Computed values

With r2SCAN+D4, we obtain for C8H8N18O8 (No. 2) (+2% biaxial strain in the (001) plane, other dimensions held) (remark: doubtful: the result may have an error that comes from the set-up or the analysis) a hole mass (harmonic mean over directions) of 5.426 m_e.

Calculations on Sn3Br4I2 (No. 164) (-2% biaxial strain in the (0001) plane) with HSE yield a computed smallest direct gap of 2.625 eV.